Computed values

* Ga2AlAs3 (space group P3m1): PBE calculated energy band gap 0.74 eV